DFT results

monoclinic V2Pd6Au [C2/m, #12]; DFT-r2SCAN (remark: metallic, and in good metals electrons carry most of the heat); K/μ 2.53; longitudinal wave speed c_L 4.77 km s⁻¹; sound velocity v_T (shear mode) 2.43 km s⁻¹; average elastic wave velocity v_m 2.72 km s⁻¹; Debye temperature T_D 329 K; minimal lattice thermal conductivity (k_min) 0.88 W/m-K
MnH2Cl6 [C2/c]; DFT-HSE06; computed minimum vertical gap between the valence and conduction bands 1.86 eV
orthorhombic Sb2Se3 [Pnma]; r2SCAN+rVV10; antimony 5s occupation number per atom 1.9; mean energy of the filled antimony 5s states measured from the valence band edge -8.33 eV; antimony 5p occupation number per atom 2.5; selenium 4p occupation number per atom 4.5; mean energy of the filled selenium 4p states measured from the valence band edge -2.49 eV
orthorhombic YSc2RhIn3Ge2 [Amm2, #38]; DFT-r2SCAN; closest In–Ge contact distance 2.69 Å; closest Rh–In contact distance 2.70 Å; closest Sc–Rh contact distance 2.85 Å; closest Y–Rh contact distance 2.97 Å
NASICON-type RbZr2(PO4)3; DFT-r2SCAN; formation energy -2.97 eV/atom
monoclinic Ca3Au8Si3 [C2/m, #12]; DFT-r2SCAN; computed band gap E_g 0.00 eV
monoclinic Y6SiSe2S3 [C2/m, #12]; DFT-r2SCAN; stiffness matrix element C44 71.7 GPa; stiffness matrix element C55 71.8 GPa; stiffness matrix element C66 53.1 GPa; stiffness matrix element C15 -23.1 GPa; stiffness matrix element C25 23.0 GPa; stiffness matrix element C35 0.4 GPa
ZrTi2Co [Pnma]; DFT-r2SCAN; volume per atom 16.8 Å³/atom
trigonal CaLaPt2Ga2 [P-3m1, #164]; DFT-r2SCAN; Re(ε) at 633 nm -5.6; Im(ε) at 633 nm 8.5
trigonal YbY2Te3 [P-3m1, #164]; r2SCAN+rVV10; closest Y–Te contact distance 3.04 Å; closest Yb–Te contact distance 3.09 Å
rhombohedral Sc2Zn16In [R3m, #160]; DFT-r2SCAN; R(450 nm) 68 %; R(550 nm) 61 %; R(633 nm) 59 %; R(650 nm) 59 %
orthorhombic Fe2Rh3Pt2 [Cmmm, #65]; DFT-r2SCAN; closest Fe–Pt contact distance 2.63 Å; closest Fe–Rh contact distance 2.65 Å; smallest rhodium–rhodium separation d_min 2.69 Å
orthorhombic CaIrZnGa [Cmc21, #36]; DFT-r2SCAN; R(450 nm) 54 %; R(550 nm) 58 %; R(633 nm) 61 %; R(650 nm) 61 %
rhombohedral VHTeSe [R3m, #160]; r2SCAN+rVV10; n-type DOS effective mass 2.7 m_e; effective density of states in the conduction band at room temperature 1.1e+20 per cm³; gap to the next-higher conduction band 0.57 eV; m_h 1.4 m_e; m_h* (DOS) 3.0 m_e; N_V (300 K) 1.3e+20 per cm³
orthorhombic Sr3Si5 [Fdd2, #43]; DFT-r2SCAN; smallest silicon–silicon separation d_min 2.36 Å; closest Sr–Si contact distance 3.19 Å
K4InBr4Cl [I4/m]; r2SCAN+rVV10; closest K–Cl contact distance 3.15 Å; closest K–Br contact distance 3.24 Å; closest In–Cl contact distance 3.25 Å